SrAlTaO5 (C2/c)
functional: r2SCAN
magnetic moment: 0.00 μB per atom

Sc2TiO5 (Cmc21), gap: HSE06, wavelength: 589, thickness: 500
functional: r2SCAN with independent particles and HSE06's gap, at long wavelengths
long-wave refractive index by independent particles: 2.01
long-wave birefringence by independent particles: 0.043

Ag2CdZn3Ga2S8 (P-4)
functional: HSE06
computed band gap: 2.56 eV

Nd4ZnTe3 (Pm-3m)
functional: r2SCAN+rVV10, for the best-conducting or the mean polarisation
remark: above a zero of ε1 at 1.89 eV that is too damped to count
energy of the lowest plasmon for the best-conducting or the mean polarisation: 14.50 eV